compound  space group  method  formation enthalpy [eV atom⁻¹]
Cd₂SPo  I4̄2d, no. 122  DFT (PBEsol)  -0.38